Calculated properties

crystal	case	theory	remark	Gibbs free energy of reaction at 25 °C [kJ mol⁻¹]
reaction of [SiF<sub>3</sub>(BH<sub>3</sub>)]⁻ with HF in water to give [BH<sub>4</sub>]⁻ and SiF<sub>4</sub>	1 M in pure H2O, no dissociation, no explicit solvent waters	ωB97M-V/C-PCM//B3LYP-D4	checked against only a few measurements; continuum solvation is poor at so high a charge	-55.0